loss of one F atom from adsorbed AlH(CH3)F to the Al/Ir-terminated IrAl(110) surface, leaving AlH(CH3)* and F* by rev-vdW-DF2 (remark: this method missed its lab check; a bond is so stretched that an adsorbate may be little more than its pieces; the saddle has no imaginary mode on a rigid slab) -> activation energy from the adsorbed reactant 1.08 eV